Simulation summary

orthorhombic TaNb2Ru9 (Cmmm), +1.6% biaxial (100) strain at constant perpendicular cell length by r2SCAN meta-GGA -> DOS near EF (about ±0.4 eV) 1.132 states/eV per atom, strain energy Es 14.72 meV/atom, average of the two in-plane principal stresses (tension taken as positive) 10.15 GPa
monoclinic TiSnS4 (Cm), -1% equibiaxial strain in (100) by PBE+D3(BJ) -> DOS near EF (about ±0.4 eV) 0.190 states/eV per atom, strain energy Es 1.926 meV/atom, average of the two in-plane principal stresses (tension taken as positive) -1.427 GPa
tetragonal Ag2Li4BiSb (P4/nmm), uniaxial [100] strain of +1%, laterally clamped by DFT-LDA -> DOS near EF (about ±0.4 eV) 0.173 states/eV per atom, strain energy Es 0.540 meV/atom, σ_uniaxial (tensile > 0) 1.097 GPa
tetragonal Fe5Co4Pt2Ni3 (P4mm), uniaxial strain ε = +3% along [001] by DFT (PBE) -> DOS near EF (about ±0.4 eV) 1.022 states/eV per atom, near-EF spin polarization -58.79 %, highest spin moment of any atom 2.827 μB, strain energy Es 2.755 meV/atom, σ_uniaxial (tensile > 0) 2.031 GPa